[r2SCAN] Hf2Co12P7 [P-6]: shear modulus = 120 GPa, Young's modulus = 308 GPa
[r2SCAN+rVV10] SnAsSe [C2/m]: shear modulus = 13 GPa, Young's modulus = 34 GPa
[r2SCAN] orthorhombic Mg4 S1 Te3 [Pmm2, #25]: shear modulus = 15 GPa, Young's modulus = 41 GPa
[r2SCAN] rutile titania: shear modulus = 120 GPa, Young's modulus = 307 GPa; vs measured: shear modulus 113.6 GPa (rutile, 298 K), Young's modulus 283 GPa (rutile, ceramic)
[r2SCAN] orthorhombic Mo5 Nb1 [Cmmm, #65]: shear modulus = 114 GPa, Young's modulus = 298 GPa
[r2SCAN] rhombohedral strontium nitride chloride (Sr2NCl) [R-3m, #166]: shear modulus = 33 GPa, Young's modulus = 82 GPa
[r2SCAN+rVV10] ternary skutterudite Ge3Ir2S3 [R-3]: shear modulus = 88 GPa, Young's modulus = 219 GPa
[r2SCAN+U] tetragonal Ni1 O2 Rb2 [I4/mmm, #139]: shear modulus = 13 GPa, Young's modulus = 34 GPa
[r2SCAN] tetragonal As1 Pb1 Pd5 [P4/mmm, #123]: shear modulus = 35 GPa, Young's modulus = 96.8 GPa
[r2SCAN] LaMg2Pd [Cmcm]: shear modulus = 25 GPa, Young's modulus = 65 GPa
[r2SCAN] orthorhombic Ga5 Ni3 Zr2 [Cmc2_1, #36]: shear modulus = 65 GPa, Young's modulus = 168 GPa
[r2SCAN+U] hexagonal Mn1 O7 P2 [P6_3/m, #176]: shear modulus = 59 GPa, Young's modulus = 143 GPa